When Cs5GdO4 (Pmmn) is calculated with r2SCAN meta-GGA, the average volume per atom is 29.1 Å^3/atom.